Simulation summary

| formula | symmetry | method | result |
|---|---|---|---|
| BaSe3(101) surface | P-421m | r2SCAN+rVV10 | surface energy σ 0.49 J/m² |
| SrGe4O9 | C2 | DFT (r2SCAN) | total magnetic moment per atom 0.00 μB/atom |